Simulation summary

K3Co2F7 (space group C2) by r2SCAN+U => Pugh's ratio B/G 2.18, longitudinal speed of sound 5.35 km s⁻¹, shear sound velocity 2.86 km s⁻¹, mean sound velocity vm 3.19 km s⁻¹, Debye temperature θD 389 K, theoretical minimum κL 1.0 W/(m K)